HfSnO$_4$ (Cmmm), ε = +3% along [100], all other strain components zero; HSE06@PBE; calculated E$_g$: 3.60 eV
ScInTiSiO7 (P1), on the lattice of ScInGeSiO7; hybrid DFT (HSE06); calculated E$_g$: 5.27 eV
ordered HgSe$_{0.5}$Te$_{0.5}$ (Pmc2$_1$); DFT-LDA; calculated E$_g$: 0.00 eV
3R-WS2 (R3m); SCAN; calculated E$_g$: 1.04 eV [experimental value: optical gap = 2.07 eV (3R)]
ordered GaP$_{0.75}$As$_{0.25}$ (P$\bar{4}$m2); hybrid DFT (HSE06); calculated E$_g$: 2.11 eV [experimental value: GaP0.75As0.25 (alloy, F-43m): band gap = 2.12 eV (300 K, indirect, single-crystal epitaxial film, optical measurement)]
Hf3ZrO8 (Amm2), -2% uniaxial strain along [001]; HSE06@PBE; calculated E$_g$: 6.24 eV
Co$_3$NiAl$_4$ (R3); DFT-LDA; calculated E$_g$: 0.00 eV
tetragonal ZnF$_2$; GW (G0W0 from PBE); calculated E$_g$: 6.89 eV [experimental value: band gap = 7.0 eV]